First-principles data

HSE run on HfO2 [Pca21], C on O's site next to Mg on Hf's site, charge +1, spin 1/2, on the O site with 3 Hf at a mean 2.10 Å, about C1 symmetry, nucleus: C with 2 O at 1.39 to 1.41 Å, 1 Mg at 2.22 Å and 1 Hf at 2.26 Å, part of the defect and with the most spin (remark: the electron may be partly the host's own) finished: principal ¹³C hyperfine value (smallest in size) = 10.4 MHz, principal ¹³C hyperfine value (middle in size) = 13.3 MHz, principal ¹³C hyperfine value (largest in size) = 200 MHz, core-polarization part of the isotropic ¹³C hyperfine coupling = -70.5 MHz